DFT (r2SCAN) gives Sm2ONCl (P3m1) (remark: 4f moments left out) a total magnetic moment per atom of 0.00 μ_B/atom.
DFT (r2SCAN) predicts that Zr<sub>2</sub>Be<sub>2</sub>P<sub>3</sub> (R-3m) has a total magnetic moment per atom of 0.00 μ_B/atom.
r2SCAN+rVV10 predicts that TaO<sub>2</sub>(ClO<sub>2</sub>) (P2<sub>1</sub>/m) has a total magnetic moment per atom of 0.00 μ_B/atom.
DFT-PBEsol gives Cu<sub>2</sub>SbSe<sub>4</sub> (I-42m) a total magnetic moment per atom of 0.00 μ_B/atom.